formula, system, method, remark, segregation energy from a substitutional site in bulk Ru (negative if bound) [eV]
W solute at the hcp Ru Σ7 (0001) twist grain boundary, "substituting on the most compressed Ru site, one solute atom per 1.33 nm²", r²SCAN, this method missed its lab check, -0.04